ωB97M-V//r2SCAN+rVV10 run on NH2/NH-terminated amorphous Si3N4 (4.3 NH2/nm², 4.3 NH/nm²), reaction C5H9O2* + H* → C4H10 + CO2* at a full inhibitor layer of pivalic acid (bound by tBuCOOH + NH2* → C5H9O2* + NH3; 3.4 per nm²), 1.16 nm² supercell (remark: r2SCAN+rVV10 missed its lab check on layers' densities and losses; a higher saddle may lie on the way; an unconfirmed saddle; its edge-sharing tetrahedra may be unusually reactive; one patch of a glass that a learned potential made; the product isn't quite the equation's; the saddle may be that of another motion; the slab has a lower form) finished: activation barrier = 4.53 eV
r2SCAN run on amorphous In-Zn-O with In:Zn = 1:1, Zn atom (bonded to 4 O; 3.13 Å from the defect) at an O vacancy (charge 0; the missing O was bonded to 4 In; nearest metals In at 1.7 Å, In at 2.2 Å, In at 2.3 Å, In at 2.6 Å and Zn at 3.1 Å) (remark: not checked against measurements; a learned potential made the glass; includes a lasting rearrangement of the glass; with the core hole its sign may differ) finished: initial-state Zn 1s binding-energy shift (relative to its element's mean in the defect-free film) = -0.04 eV, initial-state Zn 1s binding-energy shift (relative to the same atom without the defect) = 0.02 eV